Within PBEsol on HSE06 geometries, Mg(B) in h-BN (at the measured lattice, charge +1, spin 1, about C3v symmetry, nucleus: B with 3 N at 1.43 to 1.45 Å, 1.43 Å from the atom with the most spin, mean of 6 alike) is found to have an isotropic ¹¹B hyperfine coupling constant of -3.92 MHz, a ¹¹B anisotropic hyperfine constant b (A∥ = a + 2b) of 1.98 MHz, a ¹¹B quadrupolar coupling constant C_Q of 3.43 MHz and a Voronoi spin population of the atom of 0.010 electrons.